First-principles data

C5H5Br2N [Pca21] (at 6 GPa) was studied in r2SCAN+D3(BJ) (remark: without LO-TO splitting), where its maximum zone-center phonon frequency (no LO-TO splitting) equals 3269 cm^-1.